Calculated properties

Formula	Symmetry	Case	Functional	E_surf [J m⁻²]
Y17MnGa5HfO36	Cm	(010) surface	DFT-r2SCAN	1.9
PtGe3O8	C2/c	(100) surface	DFT-r2SCAN	1.6
Hf3In3CuNa2S12 (001) surface	P-1, no. 2	-	r2SCAN+rVV10	0.3
Ba3Al12S20	P21	(100) surface	DFT-r2SCAN	0.6
AlIrY (100) surface	Pnma, no. 62	-	DFT-r2SCAN	1.5
MoSb2S (001) surface	P-1, no. 2	-	DFT-r2SCAN	0.3
Sc3NbN4	P63/mmc	(10-12) surface	DFT-r2SCAN	2.1
GaNbMn2 (110) surface	Fm-3m, no. 225	-	DFT-r2SCAN	1.1